DFT results

Q: What does r2SCAN+rVV10 give for C12H18N4 [P21/c]?
A: The hole mass (along c) is 4.3 m_e and the hole mass (along b) is 7.0 m_e.